With PBEsol ΔSCF on r2SCAN+rVV10 geometries, we obtain for a surface Ir atom (bonded to 9 Ir, and to S of the adsorbate; 1.1 Å below the adsorbate-free surface's top heavy atom) beside intact adsorbed MeSH on p(2×2)-O/Ir(111) (0.25 ML, fcc hollow) (θ = 0.98 nm⁻²) (remark: its lab check passed, but had no case like this) an Ir 4f7/2 core-level binding energy (CLBE, Fermi-level reference, aligned to one measured peak) of 60.52 eV and a ΔBE(Ir 4f7/2) vs. the substrate peak of -0.29 eV.